Simulation summary

LDA run on FeCo₂NiB₂ (Cm), +2% equibiaxial strain in (010) finished: spin polarization around the Fermi energy = -43.65 %, maximum local spin moment = 1.784 μB
PBE run on W4VN5 (I4/m), at 1.5 GPa finished: spin polarization around the Fermi energy = 55.41 %
PBE run on L12 Ni₃Pd finished: spin polarization around the Fermi energy = -81.86 %, maximum local spin moment = 0.757 μB
PBEsol run on VS₂, freestanding sheet finished: spin polarization around the Fermi energy = -0.54 %